orthorhombic VFe<sub>14</sub>Si (#65)
functional: r2SCAN
energy of formation: -0.09 eV/atom

monoclinic Ta<sub>2</sub>Nb<sub>3</sub>Mo<sub>2</sub> (#12)
functional: r2SCAN
absorption of a small sphere in water (400 to 700 nm): 11 μm²/μm³
absorption of a small sphere in water (700 to 1350 nm): 4.2 μm²/μm³